{"compound": "reaction CF3OH(g) → CF2OH(g) + F(g)", "system": "parent molecule: trifluoromethanol", "method": "B2GP-PLYP-D3(BJ)//ωB97X-D3(BJ)", "remark": "not checked against measurements", "BDE(0 K) [eV]": 5.34}
{"compound": "reaction IrH(CO)4(g) → Ir(CO)4(g) + H(g)", "method": "PBE0-D3(BJ)//ωB97X-D3(BJ)", "remark": "not checked against measurements", "BDE(0 K) [eV]": 3.01}
{"compound": "the gas-phase dissociation NI3 → NI2 + I", "method": "ωB97M-V//ωB97X-D3(BJ)", "remark": "not checked against measurements", "BDE(0 K) [eV]": 0.95}
{"compound": "reaction VBr3(g) → VBr2(g) + Br(g)", "method": "CCSD(T)//ωB97X-D3(BJ)", "remark": "not checked against measurements; some of this molecule's thresholds have a large triples correction", "BDE(0 K) [eV]": 2.85}
{"compound": "gas-phase dissociation SnMe(NH2)3 → Sn(NH2)3 + CH3", "method": "ωB97M-V//ωB97X-D3(BJ)", "remark": "not checked against measurements", "BDE(0 K) [eV]": 2.82}
{"compound": "gas-phase dissociation SeMe(NCO) → SeMe + NCO", "method": "PBE0-D3(BJ)//ωB97X-D3(BJ)", "remark": "not checked against measurements", "BDE(0 K) [eV]": 2.63}
{"compound": "gas-phase dissociation c-C4H2F4 → C4H2F3 (SMILES F[C]1C=CC1(F)F) + F", "system": "parent molecule: 3,3,4,4-tetrafluorocyclobutene", "method": "ωB97M-V//ωB97X-D3(BJ)", "remark": "not checked against measurements", "BDE(0 K) [eV]": 4.92}
{"compound": "gas-phase dissociation V(iPr)Cl3 → VCl3 + iPr", "method": "ωB97M-V//ωB97X-D3(BJ)", "remark": "not checked against measurements", "BDE(0 K) [eV]": 1.54}
{"compound": "gas-phase dissociation MeNHNH2 → NHMe + NH2", "system": "parent molecule: methylhydrazine", "method": "PBE0-D3(BJ)//ωB97X-D3(BJ)", "remark": "not checked against measurements", "BDE(0 K) [eV]": 2.62}
{"compound": "the gas-phase dissociation Hf(MeCp)2Me → Hf(MeCp)2 + CH3", "method": "ωB97M-V//ωB97X-D3(BJ)", "remark": "not checked against measurements; a ground state's spin is unsure", "BDE(0 K) [eV]": 3.37}
{"compound": "gas-phase dissociation Ir(acac)(chd) → Ir(acac) + chd", "system": "acac: acetylacetonato, chd: 1,3-cyclohexadiene", "method": "ωB97M-V//ωB97X-D3(BJ)", "remark": "not checked against measurements", "BDE(0 K) [eV]": 4.22}
{"compound": "gas-phase dissociation ZrCl3(SMe) → ZrCl2(SMe) + Cl", "method": "B2GP-PLYP-D3(BJ)//ωB97X-D3(BJ)", "remark": "not checked against measurements", "BDE(0 K) [eV]": 5.07}
{"compound": "dissociation of gaseous CH3CHFCH3 into CH3CHF and CH3", "system": "parent molecule: 2-fluoropropane", "method": "r²SCAN-D4//ωB97X-D3(BJ)", "remark": "not checked against measurements", "BDE(0 K) [eV]": 3.50}
{"compound": "gas-phase dissociation InMe(CF3) → InMe + CF3", "method": "r²SCAN-D4//ωB97X-D3(BJ)", "remark": "not checked against measurements", "BDE(0 K) [eV]": 1.19}
{"compound": "the gas-phase dissociation Ta(NMe2) → Ta + NMe2", "method": "CCSD(T)//ωB97X-D3(BJ)", "remark": "not checked against measurements; an atom's spin-orbit lowering may be too small", "BDE(0 K) [eV]": 3.56}
{"compound": "reaction TiF2Cl(g) → TiFCl(g) + F(g)", "method": "ωB97M-V//ωB97X-D3(BJ)", "remark": "not checked against measurements", "BDE(0 K) [eV]": 6.17}
{"compound": "the gas-phase dissociation WCpH2 → WCpH + H", "method": "B2GP-PLYP-D3(BJ)//ωB97X-D3(BJ)", "remark": "not checked against measurements; a ground state's spin is unsure", "BDE(0 K) [eV]": 2.85}
{"compound": "gas-phase dissociation InCl2(OPh) → InCl(OPh) + Cl", "method": "PBE0-D3(BJ)//ωB97X-D3(BJ)", "remark": "not checked against measurements", "BDE(0 K) [eV]": 3.56}
{"compound": "the gas-phase dissociation FeI2(CO)4 → FeI(CO)4 + I", "method": "ωB97M-V//ωB97X-D3(BJ)", "remark": "not checked against measurements", "BDE(0 K) [eV]": 1.72}
{"compound": "dissociation of gaseous VO(OH) into VO and OH", "method": "CCSD(T)//ωB97X-D3(BJ)", "remark": "not checked against measurements; some of this molecule's thresholds have a large triples correction", "BDE(0 K) [eV]": 4.56}
{"compound": "gas-phase dissociation RuEt(CO) → Ru(CO) + C2H5", "method": "r²SCAN-D4//ωB97X-D3(BJ)", "remark": "not checked against measurements", "BDE(0 K) [eV]": 2.37}
{"compound": "the gas-phase dissociation SeH(SMe) → SeH + SMe", "method": "PBE0-D3(BJ)//ωB97X-D3(BJ)", "remark": "not checked against measurements", "BDE(0 K) [eV]": 2.36}
{"compound": "gas-phase dissociation RhCp(CO)(PH3) → RhCp(CO) + PH3", "method": "r²SCAN-D4//ωB97X-D3(BJ)", "remark": "not checked against measurements; a ground state's spin is unsure", "BDE(0 K) [eV]": 2.14}
{"compound": "reaction SiH2(C2H4)(g) → SiH(C2H4)(g) + H(g)", "method": "B2GP-PLYP-D3(BJ)//ωB97X-D3(BJ)", "remark": "not checked against measurements", "BDE(0 K) [eV]": 3.82}
{"compound": "gas-phase dissociation AlMe(NCO) → AlMe + NCO", "method": "ωB97M-V//ωB97X-D3(BJ)", "remark": "not checked against measurements", "BDE(0 K) [eV]": 3.61}
{"compound": "gas-phase dissociation Ta(NtBu)(NH2)2 → Ta(NtBu)(NH2) + NH2", "method": "ωB97M-V//ωB97X-D3(BJ)", "remark": "not checked against measurements", "BDE(0 K) [eV]": 4.53}
{"compound": "dissociation of gaseous AlH(NH3) into AlH and NH3", "method": "ωB97M-V//ωB97X-D3(BJ)", "remark": "not checked against measurements", "BDE(0 K) [eV]": 0.48}
{"compound": "gas-phase dissociation SnCl2(NHMe2) → SnCl(NHMe2) + Cl", "method": "B2GP-PLYP-D3(BJ)//ωB97X-D3(BJ)", "remark": "not checked against measurements", "BDE(0 K) [eV]": 4.15}
{"compound": "the gas-phase dissociation SOI2 → SI2 + O", "method": "r²SCAN-D4//ωB97X-D3(BJ)", "remark": "not checked against measurements", "BDE(0 K) [eV]": 4.23}
{"compound": "reaction HCO(g) → CO(g) + H(g)", "method": "B2GP-PLYP-D3(BJ)//ωB97X-D3(BJ)", "remark": "not checked against measurements", "BDE(0 K) [eV]": 0.67}
{"compound": "gas-phase dissociation 1-C6H12 → CH3CH2CH2CHCHCH2 + H", "system": "parent molecule: 1-hexene", "method": "r²SCAN-D4//ωB97X-D3(BJ)", "remark": "not checked against measurements", "BDE(0 K) [eV]": 3.26}
{"compound": "the gas-phase dissociation CH3Cl → CH2Cl + H", "method": "CCSD(T)//ωB97X-D3(BJ)", "remark": "not checked against measurements", "BDE(0 K) [eV]": 4.21}